First-principles data

bare Cu(111) versus methylated amorphous SiO2 (a model of SiOCH), with 2.8 Si-CH3 and 1.4 OH per nm², initial uptake of TaCl5 after the inhibitor (dimethylamino)trimethylsilane (100 Pa; a layer with a one-molecule gap in each cell wherever it stays, which leaves SiOCH with none), precursor at 10 Pa by transition-state theory on r²SCAN+rVV10 (no better than guessing on published processes) (remark: this method missed its lab check on sticking probabilities; first steps on ideal surfaces, not a film's selectivity; one patch of a glass that a learned potential made; the limits are for a further step that takes 1 s or no time; the slab may have a lower form; this approach missed its lab check on selectivity) -> lower limit of log10 of the uptake rate on Cu(111) over that on SiOCH (400 °C) -0.2, lower limit of log10 of the uptake rate on Cu(111) over that on SiOCH (550 °C) -2.3, upper limit of log10 of the uptake rate on Cu(111) over that on SiOCH (400 °C) 2.0, upper limit of log10 of the uptake rate on Cu(111) over that on SiOCH (550 °C) 2.5